Computed values

PtNi5 [C2/m], (100) surface, 12.2 Å film / MEAM (force field) / surface formation energy: 1.50 J m-2